Computed values

transition-state theory on r2SCAN+rVV10 run on bare W(110) slab, reaction HfCp2Cl2 → Hf(C5H5)2Cl* + Cl* (HfCp2Cl2 = dichlorobis(cyclopentadienyl)hafnium) at a full inhibitor layer of acetylacetone (enol) (bound by Hacac → C5H7O2* + ½ H2; 2.7 per nm²), 1.48 nm² slab cell, gas phase at 10 Pa (remark: not checked against measurements; a product has no bond to the surface, and might desorb; other bonds change too; the inhibitors move aside, over an unknown barrier; with estimated vibrations) finished: log10 of the back-reaction rate constant in s⁻¹ at 250 °C = 11.5
transition-state theory on rev-vdW-DF2//r2SCAN+rVV10 run on amorphous HfO₂ with 6.7×10¹⁴ OH/cm², reaction [C4H10O3P]H* + Hf(OtBu)4 → [C4H10O3P]Hf(OtBu)3* + tBuOH (Hf(OtBu)4 = tetrakis(tert-butoxo)hafnium) at a full inhibitor layer of butylphosphonic acid (bound by BuPO3H2 + OH* → PC4H10O3* + H2O; 3.3 per nm²), 1.19 nm² slab cell, gas phase at 10 Pa (remark: not checked against measurements; one patch of a glass that a learned potential made; with estimated vibrations) finished: log10 of the back-reaction rate constant in s⁻¹ at 250 °C = 11.5, log10 of the reactive uptake coefficient at 250 °C = -18.4
transition-state theory on r2SCAN+rVV10 run on pristine TiN(100), reaction RuO4 → RuO3* + O* at a full inhibitor layer of isopropanol (bound by iPrOH → C3H7O* + ½ H2; 5.0 per nm²), less one molecule per cell,, 1.78 nm² slab cell, gas phase at 10 Pa (remark: not checked against measurements; from a constrained structure, not a true saddle; other bonds change too; with estimated vibrations) finished: log10 of the back-reaction rate constant in s⁻¹ at 250 °C = 11.4
transition-state theory on r2SCAN+rVV10 run on bare Ru(0001), reaction RuCp2 → C10H9Ru* + H* (by C-H scission; RuCp2 = bis(cyclopentadienyl)ruthenium) at a full inhibitor layer of (dimethylamino)trimethylsilane (bound by SiMe3(NMe2) → SiC5H14N* + ½ H2; 1.9 per nm²), 1.57 nm² cell, gas at 10 Pa (remark: not checked against measurements; an unconfirmed saddle; the inhibitors move aside, over an unknown barrier; with estimated vibrations) finished: log10 of the back-reaction rate constant in s⁻¹ at 250 °C = 4.6, log10 of the reactive uptake coefficient at 250 °C = 0.0
transition-state theory on optB88-vdW//r2SCAN+rVV10 run on bare Mo(110) slab, reaction HfCp2Cl2 → C10H9Cl2Hf* + H* (by C-H scission; HfCp2Cl2 = dichlorobis(cyclopentadienyl)hafnium), 1.12 nm² slab cell, gas phase at 10 Pa (remark: r2SCAN+rVV10 missed its lab check on sticking probabilities; from a constrained structure, not a true saddle; with estimated vibrations) finished: log10 of the back-reaction rate constant in s⁻¹ at 250 °C = -5.5, log10 of the reactive uptake coefficient at 250 °C = 0.0
transition-state theory on rev-vdW-DF2//r2SCAN+rVV10 run on amorphous Al₂O₃ with 7.2×10¹⁴ OH/cm², reaction O-H* + MoO2Br2 → O-MoO2Br* + HBr, 1.11 nm² slab cell, gas phase at 10 Pa (remark: this method missed its lab check on sticking probabilities; one patch of a glass that a learned potential made; other bonds change too; the slab has a lower form) finished: log10 of the back-reaction rate constant in s⁻¹ at 250 °C = 8.3, log10 of the reactive uptake coefficient at 250 °C = 0.0